First-principles data

At the BEEF-vdW on rescaled rev-vdW-DF2 geometries level, substitutional B on one Sc site 4.8 Å below the Sc-terminated ScSi(010) surface (axes c < a < b, B relaxes off the site) (remark: the same calculation in rev-vdW-DF2 missed its lab check on pure metals; run without spin, though it may be magnetic) shows a substitutional impurity formation energy (μ_B set by gaseous BH3 minus 3/2 H2, μ_Sc by bulk solid Sc) of 3.15 eV.
According to rev-vdW-DF2, substitutional N at a lattice site 2.3 Å below the stepped Ru(10-15) surface (N moves off-site on relaxation) (remark: this method missed its lab check on pure metals) has a substitutional impurity formation energy (μ_N set by gaseous NH3 minus 3/2 H2, μ_Ru by bulk solid Ru) of 2.06 eV and an impurity segregation energy, E(this site) − E(same site type 3.9 Å deep) of -1.56 eV.
At the BEEF-vdW on rescaled rev-vdW-DF2 geometries level, Mo in place of one Rh atom in the top plane of the Rh(100) surface (remark: the same calculation in rev-vdW-DF2 missed its lab check on pure metals) shows a substitutional energy of Mo at the Rh site (μ_Mo and μ_Rh from the pure solids) of -0.12 eV and an impurity segregation energy, E(this site) − E(same site type 3.7 Å deep) of 0.65 eV.
At the r²SCAN level, substitutional sodium on an tantalum site in a-TaC (mean value over the sites sampled) (remark: not checked against measurements; a learned potential made the glass) shows a formation energy of the substitutional atom, bulk Na and Ta references of 2.47 eV.